Task: estimate the r2SCAN result for Sr<sub>2</sub>Ni<sub>4</sub>GeSb<sub>3</sub> (No. 115).
Answer: real permittivity ε′ at 633 nm -3.8 and imaginary part of the dielectric function at 633 nm 9.5

Task: estimate the r2SCAN result for Sc<sub>3</sub>Pd<sub>2</sub>Zn<sub>3</sub> (No. 189).
Answer: real permittivity ε′ at 633 nm -5.6 and imaginary part of the dielectric function at 633 nm 15

Q: What does r2SCAN give for Zr3Ni4Al2 (C2/m)?
A: The real permittivity ε′ at 633 nm is -2.8 and the imaginary part of the dielectric function at 633 nm is 20.

Q: What does r2SCAN give for TbZn3 (Pnma)?
A: The real permittivity ε′ at 633 nm is -0.93 and the imaginary part of the dielectric function at 633 nm is 20.

Task: estimate the r2SCAN result for ScMnRhPt (F-43m).
Answer: real permittivity ε′ at 633 nm -4.5 and imaginary part of the dielectric function at 633 nm 13

Q: What does r2SCAN give for Ni<sub>5</sub>PtZn<sub>2</sub> (No. 65)?
A: The real permittivity ε′ at 633 nm is -10 and the imaginary part of the dielectric function at 633 nm is 22.

Task: estimate the r2SCAN result for ErPtGe<sub>2</sub> (No. 71).
Answer: real permittivity ε′ at 633 nm 6.6 and imaginary part of the dielectric function at 633 nm 20

Q: What does r2SCAN give for La<sub>2</sub>Pt<sub>3</sub>ZnGe<sub>4</sub> (No. 115)?
A: The real permittivity ε′ at 633 nm is 2.2 and the imaginary part of the dielectric function at 633 nm is 12.